Simulation summary

[RPBE//r2SCAN+rVV10] H/Si(110) surface, H-covered everywhere but the reaction site, reaction SiH3CH3(g) → SiH3* + CH3* (dissociative adsorption) at two top atoms that surface each other across a trough (bare Si and bare Si), 1.25 nm² cell (remark: r2SCAN+rVV10 missed its lab check on barriers): ΔE‡ (from the adsorbed state) = 0.85 eV, ETS relative to separated reactants = 0.96 eV, activation energy of the reverse reaction = 2.47 eV, overall barrier height, largest energy difference between any state and a later, higher one = 0.96 eV